Calculated properties

## w-AlN, yttrium dopant on an aluminum site neighboring a beryllium dopant on an aluminum site (Y_{Al}–Be_{Al}), charge 0, spin 1/2, about C1 symmetry, nucleus: N with 1 Be at 1.83 Å, 2 Al at 1.92 to 1.94 Å and 1 Y at 2.19 Å, with the most spin
r2SCAN on HSE06 geometries results
remark: in a test radical the isotropic part was over 25% off the all-electron value
isotropic ¹⁴N hyperfine coupling a: 50.3 MHz
axial ¹⁴N hyperfine coupling b (A∥ = a + 2b): 31.2 MHz

## c-BN, hydrogen in an interstitial position neighboring hydrogen in an interstitial position (H_{i}–H_{i}), charge +1, spin 1/2, about C3v symmetry, nucleus: N with 4 B at 1.51 to 1.57 Å, 3.07 Å from the atom with the most spin, mean of 3 alike
PBEsol on HSE06 geometries results
remark: this charge is never the stable one
isotropic ¹⁴N hyperfine coupling a: 7.30 MHz
axial ¹⁴N hyperfine coupling b (A∥ = a + 2b): 0.81 MHz
net spin on the atom (in its Voronoi cell): 0.013 electrons

## wurtzite GaN in P63mc, Mn on Ga's site next to Sn on Ga's site, charge 0, spin 5/2, about C1 symmetry, nucleus: N with 2 Ga at 1.92 to 1.93 Å, 1 Sn at 2.00 Å and 1 Mn at 2.09 Å, 2.09 Å from the atom with the most spin
HSE06 results
isotropic ¹⁴N hyperfine coupling a: 1.80 MHz
axial ¹⁴N hyperfine coupling b (A∥ = a + 2b): 0.35 MHz
quadrupole coupling eQVzz/h of ¹⁴N: -1.83 MHz
field-gradient asymmetry η: 0.75
net spin on the atom (in its Voronoi cell): 0.065 electrons
net s spin on the atom (in its PAW sphere): 0.003 electrons